{"compound": "Hf at the coincidence interface of Mo(110) with N-terminated TiN(111)", "system": "one solute atom per 0.98 nm², matched at 14:13 surface cells, rotated by 0.8°, TiN strained by 0.2% and -2.7%", "method": "RPBE", "remark": "the same calculation in r2SCAN missed its lab check; an idealized interface, with no sites tried inside the TiN; the fracture surfaces are metastable", "Rice-Wang change in the work of separation per solute atom (negative if embrittling) (solute on the Mo fracture surface) [eV]": 0.39}
{"compound": "F segregated to the coincidence interface between Ru(0001) and O-terminated alpha-quartz SiO2(0001)", "system": "solute coverage 1 atom per 0.82 nm², 13:4 coincidence cell, 13.9° rotation, SiO2 strained -0.9% and -0.9%", "method": "r2SCAN meta-GGA", "remark": "this method missed its lab check; an idealized interface, with no sites tried inside the SiO2; a lower, rearranged form isn't counted; may depend strongly on the coverage; the fracture surfaces are metastable; the bare oxygen-rich face may have a lower form", "Rice-Wang change in the work of separation per solute atom (negative if embrittling) (solute on the Ru fracture surface) [eV]": -1.01, "change in the work of separation per area (solute on the Ru fracture surface) [J/m²]": -0.20}
{"compound": "Co at the Σ7 (321)[-111] symmetric tilt grain boundary in fcc Ir", "system": "one solute atom per 0.83 nm²", "method": "GGA-PBEsol", "remark": "only its sign in r2SCAN was checked against measurements", "Rice-Wang change in the work of separation per solute atom (negative if embrittling) (solute at its most stable site on either fracture surface) [eV]": -0.50}
{"compound": "Si solute at the Σ11 (332)/[1-10] symmetrical tilt grain boundary of bcc W", "system": "Γ = 1/0.94 atoms/nm²", "method": "RPBE", "remark": "only its sign in r2SCAN was checked against measurements", "Rice-Wang change in the work of separation per solute atom (negative if embrittling) (solute left where the cleavage finds it) [eV]": -0.98}
{"compound": "Ta substituting for Si at the coincidence interface of Si-terminated CoSi2(111) with two sheets of graphene", "system": "one solute atom per 1.10 nm², matched at 3:7 surface cells, rotated by 10.9°, graphene strained by 0.1% and 0.1%", "method": "rev-vdW-DF2", "remark": "the same calculation in r2SCAN missed its lab check; an idealized interface, with no sites tried inside the graphene", "Rice-Wang change in the work of separation per solute atom (negative if embrittling) (solute on the CoSi2 fracture surface) [eV]": 0.00}
{"compound": "La at the Σ9 (114)[1-10] symmetric tilt grain boundary in bcc Mo", "system": "one solute atom per 0.84 nm²", "method": "r2SCAN meta-GGA", "remark": "only its sign was checked against measurements", "Rice-Wang change in the work of separation per solute atom (negative if embrittling) (solute at its most stable site on either fracture surface) [eV]": -2.11, "change in the work of separation per area (solute at its most stable site on either fracture surface) [J/m²]": -0.40}
{"compound": "palladium impurity at the (10-11)[1-210] symmetric tilt boundary in hexagonal close-packed ruthenium", "system": "Γ = 1/0.66 atoms/nm²", "method": "r2SCAN meta-GGA", "remark": "only its sign was checked against measurements", "Rice-Wang change in the work of separation per solute atom (negative if embrittling) (solute left where the cleavage finds it) [eV]": -0.83, "change in the work of separation per area (solute left where the cleavage finds it) [J/m²]": -0.20}
{"compound": "interfacial Ta in the Ir(111)/Al2O3(0001) coincidence interface (alpha polymorph of Al2O3, Al-terminated)", "system": "solute coverage 1 atom per 0.77 nm², 3:1 coincidence cell, 30° rotation, Al2O3 strained -1.1% and -1.1%", "method": "r2SCAN meta-GGA", "remark": "this method missed its lab check; an idealized interface, with no sites tried inside the Al2O3; the cell's two interfaces act on each other across the thin layer", "Rice-Wang change in the work of separation per solute atom (negative if embrittling) (solute on the Ir fracture surface) [eV]": 0.07, "change in the work of separation per area (solute on the Ir fracture surface) [J/m²]": 0.01}